First-principles data

With Ziman's formula (on r2SCAN's electron-phonon coupling, with PBEsol's spin-orbit correction), we obtain for Y5Ir2Si (space group I4/mcm) (spin-orbit: if heavy) a relative increase in electron-phonon resistivity with temperature at 300 K in r²SCAN (spin-orbit correction included, if any) of 0.348 % per K.